First-principles data

tetragonal (P42/nmc) HfO2 with V on 12.5% of the cation sites and compensating vacancies on 3.12% of the cation sites, stress-free, one quasi-random Hf27V4O64 cell by HSE06 on r²SCAN+rVV10 geometries (remark: the same calculation in r2SCAN+rVV10 missed its lab check; the tetragonal cell is distorted, and is tetragonal only on average) → energy difference from the polar Pca2_1 phase, E − E(Pca2_1) -23.7 meV per formula unit